| formula | space group | case | theory | remark | result | experiment |
|---|---|---|---|---|---|---|
| Sr2MnN2O8 | C2/m | - | PBEsol | - | V/N 13.1 Å³/atom | - |
| hexagonal V6NiBi2 | P-62m, hexagonal | cell parameters taken from Ti6NiBi2 | BEEF-vdW | - | magnetization M 0.00 μ_B/atom | - |
| cubic RuIr3 | Pm-3m, cubic | - | r2SCAN | - | DOS near E_F (about ±0.2 eV) 0.916 states/eV per atom; G_VRH 246.2 GPa; VRH Young's modulus 604.6 GPa; elastic stiffness c11 631.0 GPa; elastic stiffness c12 239.3 GPa; elastic stiffness c44 287.0 GPa | - |
| tetragonal AgCuBi | I4/mmm, tetragonal | cell parameters taken from AgCuSn | HSE06 | - | DOS near E_F (about ±0.2 eV) 0.330 states/eV per atom | - |
| Co4Pt5Cd | P4/mmm | on the lattice of Co4Pt5Zn | PBEsol | - | theoretical band gap E_g 0.00 eV | - |
| Sb6TeSe3 | Pm | +3.6% biaxial strain in the (100) plane | SOGGA | - | V/N 28.7 Å³/atom | - |
| monoclinic In2VF6 | C2/m, monoclinic | - | PBEsol | - | crystallographic density D_x 4.485 g cm⁻³; mean nearest-neighbor separation 1.991 Å; lattice constant a 6.600 Å; unit-cell parameter b 7.412 Å; cell length c 6.433 Å; cell angle beta (conventional cell) 111.8 deg | - |
| tetragonal MgScAg2 | P4/mmm, tetragonal | - | optB88-vdW | - | DOS near E_F (about ±0.2 eV) 0.611 states/eV per atom; average Fermi velocity 5.447 10⁵ m/s | - |
| cubic IrRu7 | Fm-3m, cubic | - | r2SCAN | - | ΔE_f 0.08 eV atom⁻¹ | - |
| Ti2V3Mo | R-3m | - | HSE06 | - | DOS near E_F (about ±0.2 eV) 1.002 states/eV per atom; G_VRH 47.55 GPa; VRH Young's modulus 131.3 GPa; elastic stiffness c11 236.6 GPa; elastic stiffness c12 159.8 GPa; elastic stiffness c13 134.0 GPa | - |
| monoclinic TiSeO5 | C2/c, monoclinic | - | PET-OMat-S (machine-learned potential) | - | V/N 14.0 Å³/atom | - |
| trigonal KAg3CdC6N6 | P312, trigonal | +0.5% equibiaxial strain in (0001) | PBEsol | - | theoretical minimum direct energy gap 2.230 eV | - |
| cubic Cs2RbCrF6 | Fm-3m, cubic | - | HSEsol | - | magnetization M 0.30 μ_B/atom | - |
| tetragonal HfFe2In | P4/mmm, tetragonal | - | r2SCAN | doubtful; without LO-TO splitting | highest Γ-point phonon frequency 218 cm⁻¹ | - |
| CsSnI2Br | Pmmm | started as Pmmm | HSE06@PBE | - | theoretical band gap E_g 2.06 eV | CsSnI2Br (phase not stated): optical gap = 1.37 eV (Tauc plot) |
| monoclinic N | C2/c, monoclinic | at 2 gigapascals | BEEF-vdW | - | conduction-band effective mass 1.86 m_0 | - |
| monoclinic MgHg3Se4 | C2/m, monoclinic | - | HSE06 | - | V/N 24.7 Å³/atom | - |
| trigonal NbPt3Se6Te2 | P3m1, trigonal | - | SOGGA | - | theoretical band gap E_g 0.00 eV | - |
| 1T-VS2 | - | at 3 gigapascals | LDA | - | DOS near E_F (about ±0.2 eV) 0.656 states/eV per atom; average Fermi velocity 3.582 10⁵ m/s | - |
| rhombohedral BiZnPTe | R-3m, rhombohedral | -0.5% equibiaxial strain in (0001) | PET-OMat-S+D3(BJ) (machine-learned potential) | - | V/N 24.9 Å³/atom | - |
| orthorhombic NbWRuNi5 | Pmm2, orthorhombic | -1% equibiaxial strain in (001) | r2SCAN | - | DOS near E_F (about ±0.2 eV) 1.198 states/eV per atom; elastic strain energy 2.347 meV/atom; avg. in-plane stress (+ = tension) -2.949 GPa | - |
| hexagonal CaCuAs | P-6m2, hexagonal | - | r2SCAN | - | bulk modulus 70 GPa | - |
| wurtzite ZnTe | - | +1.5% equibiaxial strain in (11-20) | PBEsol+D3 | - | m_h* (harmonic average over directions) 0.230 m_0; elastic strain energy 3.705 meV/atom; avg. in-plane stress (+ = tension) 1.328 GPa | unstrained ZnTe (zincblende, F-43m): hole mass = 0.68 m_e (300 K) |
| trigonal Co2AuCuSn4 | P-3m1, trigonal | - | PET-OMat-S (machine-learned potential) | - | G_VRH 36.85 GPa; VRH Young's modulus 98.02 GPa; elastic stiffness c11 135.2 GPa; elastic stiffness c12 83.80 GPa; elastic stiffness c13 64.63 GPa; elastic stiffness c33 168.2 GPa | - |